{"formula": "LaF3(0001) slab", "case": "top La atom (originally bonded to 9 F) carrying 2 CH3 (the surface has 2 F fewer), 1.33 nm² slab cell", "xc": "r2SCAN+rVV10", "Bader charge of the La atom [e]": 2.28, "total Bader charge of the ligands [e]": -1.32, "outward displacement of the La atom [Å]": 0.00, "length of the La atom's shortest bond to the surface [Å]": 2.38, "number of the La atom's remaining bonds to the surface": 7}